{"formula": "Fe2B2O5", "sg": "P-1", "xc": "PBE0", "enthalpy of formation [eV atom⁻¹]": -2.13}
{"formula": "orthorhombic aluminum tungstate", "xc": "r2SCANh", "enthalpy of formation [eV atom⁻¹]": -2.58}